Simulation summary

Q: What does HSE06 give for PrAuO3 [R-3c]?
A: The net moment is 0.39 μB per atom.

Task: estimate the vdW-DF2 result for InGa3Sb3As [R3m].
Answer: energy of formation -0.19 eV per atom

Task: estimate the v2-sregTM result for TiBr2Cl [Amm2] (biaxial ε_∥ = -0.5%, (100) plane).
Answer: calculated band gap 0.41 eV

Task: estimate the PBEsol result for intermetallic Pt6NiBi [P4/mmm].
Answer: lowest optical phonon at the zone centre (negative if imaginary) 42.21 cm⁻¹

Q: What does evGW@r2SCAN give for Ca2HfGeO6 [I4/m]?
A: The onset of strong absorption (10 per μm) is 8.655 eV, the reflectance at 589 nm is 8.729 %, the refractive index at 589 nm is 1.839, the extinction coefficient at 589 nm is 0.000, the refractive index at 193 nm is 2.062 and the extinction coefficient at 193 nm is 0.000.

Task: estimate the r²SCAN result for H8Ni3P2O12 [P21/c] (remark: without LO-TO splitting).
Answer: top optical phonon 3350 cm⁻¹

Q: What does HSEsol give for Sc3Al [Pm-3m]?
A: The density of states within about 0.2 eV of the Fermi level is 1.080 states/eV per atom, the mean Fermi velocity is 3.361 10⁵ m/s, the shear modulus (Hill average) is 47.31 GPa, the Young's modulus (Hill average) is 115.3 GPa, the elastic constant C11 is 114.2 GPa and the elastic constant C12 is 45.15 GPa.

Q: What does r2SCAN+rVV10 give for C11b Cr2Al (uniaxial strain ε = +2% along [100])?
A: The volume is 12.4 Å³ per atom.

Q: What does PBEsol give for the zinc titanium nitride ZnTiN2 [P3m1]?
A: The mean electron mass is 1.49 electron masses.

Task: estimate the PBEsol result for the lanthanum yttrium scandium phosphide LaY2ScP4 [P2/m].
Answer: volume 22.2 Å³ per atom

Task: estimate the GLLB-SC result for CO2-III [Cmce] (+2.4% uniaxial strain along [100]).
Answer: hole mass (harmonic mean over directions) 6.115 m_e

Task: estimate the vdW-DF3-opt2 result for Rh2AgGe [Fm-3m].
Answer: energy of formation -0.14 eV per atom

Q: What does PBEsol give for the barium strontium oxide BaSr3O4 [Cmmm]?
A: The energy of formation is -2.74 eV per atom.

Task: estimate the SevenNet-0+D3(BJ) (machine-learned potential) result for the barium zinc selenide Ba3ZnSe4 [R-3c] (uniaxial strain ε = +0.8% along [0001]).
Answer: volume 32.2 Å³ per atom

Q: What does PBEsol give for η-Mn3N2 (spin polarisation off)?
A: The density of states within about 0.4 eV of the Fermi level is 1.599 states/eV per atom and the energy relative to the ferromagnetic start is 169.2 meV per Mn atom.

Q: What does r²SCAN give for Mg2Ni10As3P [C2]?
A: The volume is 12.9 Å³ per atom.

Q: What does LDA give for the lead oxide PbO2 [Fm-3m] (4.5 GPa)?
A: The calculated band gap is 0.00 eV.
In experiments on PbO2 (β, P42/mnm) at ambient pressure, the optical gap is 1.7 eV.

Q: What does rev-vdW-DF2 give for the strontium manganese chloride SrMnCl4 [P2/m] (120° spiral spin structure)?
A: The mean distance to the nearest neighbour is 2.611 Å.

Task: estimate the r²SCAN result for the potassium lithium lead sulfide KLiPb2S3 [Cm].
Answer: transverse speed of sound in a polycrystal 1.179 km/s and elastic Debye temperature 124.8 K

Task: estimate the r²SCAN result for Sn6Ge2TeSe7 [I4/mmm].
Answer: lattice constant a 5.969 Å, lattice constant c 23.93 Å, density 5.990 g/cm³ and mean distance to the nearest neighbour 2.931 Å

Task: estimate the revTPSS result for intermetallic ScNiAl2 [Cmcm].
Answer: volume 15.6 Å³ per atom

Q: What does r²SCAN give for Zn4CdS4Te [I4/m]?
A: The energy of formation is -0.52 eV per atom.

Q: What does PET-OMat-S (machine-learned potential) give for the cadmium antimonide CdSb2 [P-3m1]?
A: The volume is 29.6 Å³ per atom.

Task: estimate the HSE06 result for PbSiO4 [F-43m].
Answer: calculated band gap 3.04 eV